Formula  Space group  Theory  Result
In1 Sc1 Te3  Cmc21, orthorhombic  r²SCAN+rVV10  rms atomic displacement of scandium per Cartesian direction at 298 K 0.118 angstrom; rms atomic displacement of indium per Cartesian direction at 298 K 0.136 angstrom; rms atomic displacement of tellurium per Cartesian direction at 298 K 0.122 angstrom
hexagonal Cs2NaFeF6  -  r²SCAN+U  rms atomic displacement of cesium per Cartesian direction at 298 K 0.127 angstrom; rms atomic displacement of sodium per Cartesian direction at 298 K 0.114 angstrom; rms atomic displacement of iron per Cartesian direction at 298 K 0.095 angstrom; rms atomic displacement of fluorine per Cartesian direction at 298 K 0.133 angstrom
Al1 Cu1 Y1  P-62m, hexagonal  r2SCAN  rms atomic displacement of yttrium per Cartesian direction at 298 K 0.082 angstrom; rms atomic displacement of copper per Cartesian direction at 298 K 0.092 angstrom; rms atomic displacement of aluminum per Cartesian direction at 298 K 0.086 angstrom
N1 O6 Te1 Y1  Cmce, orthorhombic  r²SCAN+rVV10  rms atomic displacement of yttrium per Cartesian direction at 298 K 0.089 angstrom; rms atomic displacement of nitrogen per Cartesian direction at 298 K 0.122 angstrom; rms atomic displacement of tellurium per Cartesian direction at 298 K 0.083 angstrom; rms atomic displacement of oxygen per Cartesian direction at 298 K 0.137 angstrom
Cd1 Mg2 S3  Fdd2, orthorhombic  r2SCAN  rms atomic displacement of magnesium per Cartesian direction at 298 K 0.115 angstrom; rms atomic displacement of cadmium per Cartesian direction at 298 K 0.125 angstrom; rms atomic displacement of sulfur per Cartesian direction at 298 K 0.109 angstrom
Bi1 Cu2 O6 P1  Pnma, orthorhombic  r2SCAN  rms atomic displacement of bismuth per Cartesian direction at 298 K 0.082 angstrom; rms atomic displacement of copper per Cartesian direction at 298 K 0.082 angstrom; rms atomic displacement of phosphorus per Cartesian direction at 298 K 0.070 angstrom; rms atomic displacement of oxygen per Cartesian direction at 298 K 0.095 angstrom
Ag1 As1 Cu2 Te4  I-42m, tetragonal  r²SCAN+rVV10  rms atomic displacement of silver per Cartesian direction at 298 K 0.156 angstrom; rms atomic displacement of copper per Cartesian direction at 298 K 0.147 angstrom; rms atomic displacement of arsenic per Cartesian direction at 298 K 0.112 angstrom; rms atomic displacement of tellurium per Cartesian direction at 298 K 0.126 angstrom
FeB-type lanthanum monosilicide  -  r2SCAN  rms atomic displacement of lanthanum per Cartesian direction at 298 K 0.082 angstrom; rms atomic displacement of silicon per Cartesian direction at 298 K 0.088 angstrom
O11 Tb2 Te4  C2/c, monoclinic  r2SCAN  rms atomic displacement of terbium per Cartesian direction at 298 K 0.077 angstrom; rms atomic displacement of tellurium per Cartesian direction at 298 K 0.081 angstrom; rms atomic displacement of oxygen per Cartesian direction at 298 K 0.100 angstrom
ZrPtSi  Pnma  r2SCAN  rms atomic displacement of zirconium per Cartesian direction at 298 K 0.059 angstrom; rms atomic displacement of platinum per Cartesian direction at 298 K 0.062 angstrom; rms atomic displacement of silicon per Cartesian direction at 298 K 0.064 angstrom
Ba2 Se4 Ti1  P21/m, monoclinic  r²SCAN+rVV10  rms atomic displacement of barium per Cartesian direction at 298 K 0.124 angstrom; rms atomic displacement of titanium per Cartesian direction at 298 K 0.107 angstrom; rms atomic displacement of selenium per Cartesian direction at 298 K 0.130 angstrom
MnSO4  Cmcm  r²SCAN+U  rms atomic displacement of manganese per Cartesian direction at 298 K 0.097 angstrom; rms atomic displacement of sulfur per Cartesian direction at 298 K 0.080 angstrom; rms atomic displacement of oxygen per Cartesian direction at 298 K 0.105 angstrom